Calculated properties

As measured, Sr3Al2O6 (Pa-3) has a band gap of 6.3 eV. Calculations on Sr3Al2O6 [R-3c] with HSE yield a calculated E_gap of 5.1 eV.
Calculations on Pb2Re2O9 [C2/c, no. 15] with HSE yield a calculated E_gap of 4.0 eV.
With HSE, we obtain for Zn4OS3 [P-43m] a calculated E_gap of 2.3 eV.
Calculations on ScTi2N3 [C2/m] with r²SCAN yield a calculated E_gap of 0.0 eV.
Experimentally, AlP (F-43m) has a band gap of 2.45 eV (300 K, indirect). With GW (G0W0 from r2SCAN), we obtain for zinc-blende AlP [F-43m, no. 216] a calculated E_gap of 2.6 eV.
With r2SCANh, we obtain for Li2Cu7V3Te12 [Cmm2, no. 35] a calculated E_gap of 0.8 eV.
With HSE, we obtain for CaZn3O4 [Pmn21, no. 31] a calculated E_gap of 3.2 eV.
Calculations on ordered SnTe0.75Se0.25 [Pm, no. 6] with HSE yield a calculated E_gap of 0.7 eV.
With r²SCAN, we obtain for Si2BP [I-42d, no. 122] a calculated E_gap of 0.6 eV.
Calculations on AlSiHSe [P-3m1, no. 164] with r2SCAN+rVV10 yield a calculated E_gap of 1.5 eV.
Calculations on ThMo6Te3Se5 [R3] with HSE yield a calculated E_gap of 1.1 eV.
With HSE, we obtain for Ag2HgBr4 [Cmmm, no. 65] a calculated E_gap of 1.8 eV.
With HSE, we obtain for ordered Cs0.5K0.5InSb4 [P2, no. 3] a calculated E_gap of 1.6 eV.
Calculations on CaHgO2 [R-3m] with r²SCAN yield a calculated E_gap of 2.8 eV.
Measurements on LiI (rock salt, Fm-3m) find a band gap of 6.1 eV (mostly low-temperature values). With G0W0 with spin-orbit coupling, we obtain for LiI [I4/mmm, no. 139] a calculated E_gap of 5.4 eV.
With HSE, we obtain for Ge6W8Mo3As6Te5Se2S15 [P3, no. 143] a calculated E_gap of 0.8 eV.
With r²SCAN, we obtain for LuCoH3 [Cmcm] a calculated E_gap of 0.2 eV.
With r2SCAN+U, we obtain for Pb2TiVO6 [Ima2] a calculated E_gap of 0.0 eV.
Calculations on Sr2PaP3 [Immm, no. 71] with DD-RSH-CAM with spin-orbit coupling yield a calculated E_gap of 0.8 eV.
With r2SCANh, we obtain for Ba2CuO3 [Immm, no. 71] a calculated E_gap of 2.2 eV.
Calculations on KSiH3 [P21/m, no. 11] with r²SCAN yield a calculated E_gap of 2.2 eV.
Calculations on HgCN2 [P21/c] with HSE yield a calculated E_gap of 3.2 eV.
With HSE, we obtain for Na2AuP [P63/mmc, no. 194] a calculated E_gap of 0.0 eV.
With r²SCAN, we obtain for LiZnInAsP [Pmm2, no. 25] a calculated E_gap of 0.8 eV.